| Compound | Symmetry | System | Method | Remark | Formation energy ΔEf with the Fermi level at the center of the bandgap [eV] |
|---|---|---|---|---|---|
| Sb2S6O21 | P-1 | O vacancy, site 2i at 0.38 0.09 0.09, in the growth that favours it most | r²SCAN+rVV10 with HSE06 band edges | further charges may be stable | 0.84 |